| Crystal | Symmetry | Case | Method | Volume [Å³ per atom] |
|---|---|---|---|---|
| NiAuSn₄ | P4/mmm | - | DFT (PBEsol) | 22 |
| Li₂TlAsTe₄ | I4̄2m | - | DFT (PBEsol) | 29 |
| Hf₂ZrTiS₄Se₄ | P1 | - | PET-OMAD-S+D3(BJ) (machine-learned potential) | 21 |
| Zn₂Ga₂O₅ | R3m | - | SevenNet-l3i5 (machine-learned potential) | 11 |
| Cu₂In | Fd3̄m | - | DFT (PBEsol) | 14 |
| Pd4Se | P-421c | +3.6% uniaxial strain along [001] | PET-OMAD-S (machine-learned potential) | 15 |
| In₃Al₂P₂Bi₃ | R3m | - | DFT-LDA | 30 |
| V₂Cu₃Zn | P4/mmm | - | r2SCAN+rVV10 | 12 |